Calculated properties

Q: What does PBEsol on rescaled r²SCAN geometries give for cleavage through a sheet of Al on Cu sites in the (100) plane of Cu [Fm-3m] (3.92 Al per nm² or 1 per 4 primitive cells of the plane, neutral cell, cut between atomic planes 1.79 Å apart) (remark: the same calculation in r2SCAN missed its lab check)?
A: The change in relaxed work of separation per Al atom (bulk-to-surface segregation energy, negative if embrittling) is -0.12 eV and the relative change in relaxed work of separation with respect to the pure crystal is -2.0 %.